Simulation summary

At the r²SCAN level, C11b moly disilicide shows a shear elastic modulus of 196.3 GPa and a Young's modulus E of 454 GPa. In experiments on MoSi2 (I4/mmm), the shear modulus is 166.5 GPa (tetragonal, sample density 6.041 g/cm3, about 97% dense) and the Young's modulus is 407 GPa (ceramic, 5% porosity).
At the r²SCAN level, antiperovskite Ca3BiN shows a shear elastic modulus of 51.8 GPa and a Young's modulus E of 120 GPa.
According to r2SCAN+rVV10, Au1 Be1 F5 (C2/c, #15) has a shear elastic modulus of 26 GPa and a Young's modulus E of 67 GPa.
At the r2SCAN+rVV10 level, C9 Cl8 Mn3 Na2 (P-3m1, #164) shows a shear elastic modulus of 29 GPa and a Young's modulus E of 74 GPa.